Computed values

He trapped at a vacancy of N in hexagonal TaN (P-6m2) was studied in r²SCAN+rVV10 on rescaled r²SCAN geometries (remark: not checked against measurements), where its log10 of the vacancy concentration per host atom required to trap 50% of the He at 100 °C equals -22.8, its log10 of the vacancy concentration per host atom required to trap 50% of the He at 400 °C equals -13.2 and its log10 of the vacancy concentration per host atom required to trap 50% of the He at 800 °C equals -8.9.
Within r2SCAN meta-GGA, He trapped at a vacancy in cubic Cu (Fm-3m) (remark: not checked against measurements) is found to have a log10 of the vacancy concentration per host atom required to trap 50% of the He at 100 °C of -34.9, a log10 of the vacancy concentration per host atom required to trap 50% of the He at 400 °C of -19.2 and a log10 of the vacancy concentration per host atom required to trap 50% of the He at 800 °C of -11.9.
Within r²SCAN+rVV10 on rescaled r²SCAN geometries, He trapped at a vacancy of Sc in cubic ScAl3 (Pm-3m) (remark: not checked against measurements) is found to have a log10 of the vacancy concentration per host atom required to trap 50% of the He at 100 °C of -32.0, a log10 of the vacancy concentration per host atom required to trap 50% of the He at 400 °C of -18.2 and a log10 of the vacancy concentration per host atom required to trap 50% of the He at 800 °C of -11.8.
He trapped at a vacancy in cubic Ir (Fm-3m) was studied in r²SCAN+rVV10 on rescaled r²SCAN geometries (remark: not checked against measurements), where its log10 of the vacancy concentration per host atom required to trap 50% of the He at 100 °C equals -68.8, its log10 of the vacancy concentration per host atom required to trap 50% of the He at 400 °C equals -37.6 and its log10 of the vacancy concentration per host atom required to trap 50% of the He at 800 °C equals -23.1.